the gas-phase dissociation WF⁺ → W + F⁺ / ωB97M-V//ωB97X-D3(BJ) (remark: not checked against measurements; includes a large, rough spin-orbit shift; a ground state's spin is unsure) / 0 K dissociation energy 14.92 eV
Ni5Al3 (Cmmm), 0.2 at.% excess Ni, with the a axis shorter than b / RPBE + dilute-defect thermodynamics (remark: the same calculation in r2SCAN missed its lab check on diffusion in compounds) / effective activation energy for Ni vacancy-mediated diffusion along the a axis at 300 °C (formation + migration) 2.29 eV / effective activation energy for Ni interstitial-mediated diffusion along the a axis at 300 °C (formation + migration) 3.76 eV
AsCl3 adsorbed on hydroxylated α-Al2O3(0001), with 15.3 bridging OH per nm², coverage 0.73 per nm², intact / HSE06-D3//r2SCAN+rVV10 (remark: not checked against measurements) / ΔE_ads (negative means binding) -0.95 eV
clean W(110) surface, reaction Hf(NMe2)4 → C8H23HfN4* + H* (by C-H scission; Hf(NMe2)4 = tetrakis(dimethylamido)hafnium) at a full inhibitor layer of chlorotrimethylsilane (bound by SiMe3Cl → SiC3H9* + Cl*; 2.0 per nm²), less one molecule per cell,, 1.48 nm² cell, gas at 10 Pa / transition-state theory on optB88-vdW//r2SCAN+rVV10 (remark: not checked against measurements; an unconfirmed saddle; assumes that the H is carried off; the inhibitors move aside, over an unknown barrier; with estimated vibrations) / log10 of the net rate per site in s⁻¹ at 150 °C, ignoring competing reactions 4.1 / log10 of the net rate per site in s⁻¹ at 250 °C, ignoring competing reactions 4.1 / log10 of the net rate per site in s⁻¹ at 350 °C, ignoring competing reactions 4.0